Simulation summary

Crystal  Case  Theory  Remark  Solution energy (against a free Fe atom) [eV]
one extra Fe atom in organosilicate glass (SiCOH) with a 1:1 methyl:Si ratio  charge state +2, EF at midgap, averaged over the lowest-energy site of each cell  DD-PBE0 on r2SCAN geometries  not checked against measurements; the glass is a bond-switching model  -0.90